Crystal & Symmetry & Theory & Relative singlet–triplet splitting (ES − ET)/ES [%] \\
\hline
GeTe2Se2S6O18F6 & P-1, No. 2 & derived from the Bethe-Salpeter equation (on r2SCAN's bands) and from G0W0 with the Bethe-Salpeter equation (from r2SCAN) & 72 \\